DFT results

Q: What does DFT (r2SCAN) give for DyPt2Si (Pnma)?
A: The −ΔE_rxn for O2 uptake is 9.65 eV per molecule and the O2 uptake by weight in the first reaction step is 1.0 %.

Q: What does r²SCAN+rVV10 give for CsCuTe4 (P2_1/c)?
A: The −ΔE_rxn for O2 uptake is 3.61 eV per molecule and the O2 uptake by weight in the first reaction step is 10.2 %.